formula  symmetry  functional  incompressibility [GPa]
TlSiP  R3m  optB88-vdW  54